Sc3HfN4 [Cmmm] by r2SCAN -> spin polarization of the current (negative for minority spin) 0.00 %, minimum plasma frequency over all directions 5.02 eV, maximum directional plasma frequency ω_p,max 5.22 eV, bulk resistivity times mean free path, ρ_0λ 16.4 10⁻¹⁶ Ω m², minimum ρλ over the transport axes 16.0 10⁻¹⁶ Ω m², resistivity times electron mean free path along the axis where the product is largest 17.3 10⁻¹⁶ Ω m²